DFT results

crystal	case	theory	remark	result
SiBrI₃(ads) → SiBrI₂(ads) + I(ads) on TiSi(210) (Si termination, b < c < a setting)	-	harmonic transition-state theory on r²SCAN+rVV10//rev-vdW-DF2	the same calculation in rev-vdW-DF2 missed its lab check on barriers; an adsorbate has partly split; it probably has a faster way to split; further bonds break past the saddle	200 °C forward rate constant, log10(k/s⁻¹) 10.7; 300 °C forward rate constant, log10(k/s⁻¹) 10.9; 400 °C forward rate constant, log10(k/s⁻¹) 11.1
electron-attachment-induced cleavage of vapor-phase GeH₂(OH)₂ into neutral GeH(OH)₂ and the atomic hydrogen anion	-	CCSD(T)//ωB97X-D3(BJ)	not checked against measurements	thermodynamic threshold energy at 0 K 2.85 eV
gas-phase dissociative ionization e⁻ + Te(OH)(OMe) → Te(OMe)⁺ + OH + 2 e⁻	-	CCSD(T)//ωB97X-D3(BJ)	not checked against measurements	thermodynamic threshold energy at 0 K 11.21 eV
alpha-Al₂O₃	V_{Al}, in its lowest form at each charge	HSEsol	the supercell may bias an open shell's anisotropy; not checked against measurements	lowest eigenvalue of the elastic dipole tensor in charge state -1, with the Fermi level at the VBM (positive for lattice expansion) 4.5 eV; P2 (principal elastic dipole components ordered P1 ≤ P2 ≤ P3, positive = expansive), q = -1, EF = E_VBM 7.3 eV; largest principal elastic dipole component, q = -1, Fermi level referenced to and set at the VBM (positive sign for lattice dilation) 9.7 eV
Si₄O₅N₂ film on the Si(001) substrate	O atom (bonded to 2 Si at 1.59 to 1.76 Å with an angle of 162°; 2.2 Å from the defect's centre; 2.5 Å into the amorphous Si4O5N2 from the interface) at interstitial H (charge -1; 4.2 Å into the amorphous Si4O5N2 from the interface) in a stack	HSE06 ΔSCF	atoms' shifts narrowly missed their lab check; one small model of the interface	O 1s core-level shift relative to the same atom in the defect-free structure -1.97 eV
gas-phase dissociative ionization e⁻ + Hf(NMe2)(OH) → Hf(OH)⁺ + NMe2 + 2 e⁻	-	r²SCAN-D4//ωB97X-D3(BJ)	not checked against measurements	thermodynamic threshold energy at 0 K 10.01 eV
c-BP	Sb_{B}, charge +2, no free-carrier scattering, 1e20 defects/cm³	r²SCAN + T-matrix and Boltzmann transport	this method missed its lab check on dopants that give free carriers	average phonon-defect relaxation rate 1/τ at 1.5 THz, mass mismatch only 0.54 ns⁻¹; average phonon-defect relaxation rate 1/τ at 2 THz, mass mismatch only 2.1 ns⁻¹; average phonon-defect relaxation rate 1/τ at 3 THz, mass mismatch only 22 ns⁻¹; average phonon-defect relaxation rate 1/τ at 4 THz, mass mismatch only 310 ns⁻¹; average phonon-defect relaxation rate 1/τ at 6 THz, mass mismatch only 120 ns⁻¹; average phonon-defect relaxation rate 1/τ at 8 THz, mass mismatch only 76 ns⁻¹
hydroxylated monoclinic ZrO₂(-111) facet bearing 4.5 bridging OH groups per square nanometer	reaction Hf(MeCp)2Me(OMe) → Hf(MeCp)2(OMe)* + Me* (Hf(MeCp)2Me(OMe) = methoxo(methyl)bis(methylcyclopentadienyl)hafnium), 1.33 nm² cell	rev-vdW-DF2//r²SCAN+rVV10	r2SCAN+rVV10 missed its lab check on barriers	energy of the transition state with respect to the separated reactants -0.19 eV
OH-terminated amorphous SiO₂ (4.1 OH nm⁻²)	I atom (bonded to Ti; accepting an H bond from O; one of 2 alike) of intact adsorbed TiI4, coverage 0.69 per nm²	r²SCAN ΔSCF on r²SCAN+rVV10 geometries	its lab check passed, but had no case like this; one small patch, and a learned potential made the glass; the surface is metastable, as it has a lower form	EB(I 3d5/2) (adsorbate-free surface E_vac = 0, calibrated to one experimental line) 624.74 eV
the gas-phase ion-pair formation e⁻ + GeMe(NH2)3 → Ge(NH2)3⁺ + CH3⁻ + e⁻	-	ωB97M-V//ωB97X-D3(BJ)	not checked against measurements	thermodynamic threshold energy at 0 K 9.30 eV
clean Ru(0001)	reaction [C4H7O2]* + HfCp(NMe2)3 → NMe2* + [C4H7O2]Hf(C5H5)(NMe2)2* (HfCp(NMe2)3 = (cyclopentadienyl)tris(dimethylamido)hafnium) at a full inhibitor layer of butanoic acid (bound by nPrCOOH → C4H7O2* + ½ H2; 6.3 per nm²), 1.57 nm² cell, gas at 10 Pa	transition-state theory on r²SCAN+rVV10	not checked against measurements; a surface atom is drawn up, over an unknown barrier; from a constrained structure, not a true saddle; with estimated vibrations	log10 of the forward prefactor in s⁻¹ at 250 °C, with the adsorbed state as the initial state 8.4; log10 of the rate constant from the adsorbed state in s⁻¹ at 250 °C -107.0
amorphous InZnO_x (In/Zn = 5/1)	In atom (bonded to 5 O at 2.05 to 2.23 Å) (the higher in coupling of 2 such), defect-free, quenched sample 2	LAK on r²SCAN geometries	such values missed their lab check, which had only other elements; a learned potential made the glass	quadrupole coupling constant C_Q of ¹¹⁵In 205 MHz
Si(111):H with one H per top Si	etch step (*Si)GeHCl2 → *SiCl + GeHCl(g) (GeHCl leaving), 1.15 nm² cell	rev-vdW-DF2//r²SCAN+rVV10	r2SCAN+rVV10 missed its lab check on desorption	reaction energy including product desorption 1.17 eV; desorption energy of the volatile product 0.44 eV
Σ5 (310)[001] symmetric tilt grain boundary in β-Sn	-	DFT (PBEsol)	the same calculation in r2SCAN missed its lab check; a lower structure may exist; may depend on the cell's size; the boundary is a wide layer	interfacial energy of the grain boundary 0.295 J/m2
clean Ge(001) 2×1	reaction SbH3(g) → SbH2* + H* (dissociative adsorption) at neighbouring atoms of two dimers in one row (bare Ge and bare Ge), 2.56 nm² cell	transition-state theory on rev-vdW-DF2//r²SCAN+rVV10	r2SCAN+rVV10 missed its lab check on barriers; a barrierless path may exist	log10 of the rate in s⁻¹ per unoccupied site for gas-phase reactant at 1 Torr crossing the barrier at 300 °C 4.3; log10 of the rate in s⁻¹ per unoccupied site for gas-phase reactant at 1 Torr crossing the barrier at 400 °C 4.0; log10 of the rate in s⁻¹ per unoccupied site for gas-phase reactant at 1 Torr crossing the barrier at 500 °C 3.8; lg(k/s⁻¹), adsorbed state → TS, at 300 °C 9.7; lg(k/s⁻¹), adsorbed state → TS, at 400 °C 10.1; lg(k/s⁻¹), adsorbed state → TS, at 500 °C 10.3
transition state of the gas-phase reaction Hf(CH3O)3Cp + HOSiH2OSiH2OH → Hf(OSiH2OSiH2OH)(CH3O)2Cp + CH3OH	singlet path; path: direct proton transfer from the second OH; second reactant: a molecular model of a pair of neighbouring silanols; surface modeled: silica	ωB97X-D3(BJ)	-	length of the breaking Hf–O bond 2.24 Å; MBO(Hf–O) for the breaking bond 0.51; H-O distance (shorter breaking bond) 1.00 Å; H-O Mayer bond order (shorter breaking bond) 0.79; H-O distance (longer breaking bond) 1.10 Å; H-O Mayer bond order (longer breaking bond) 0.59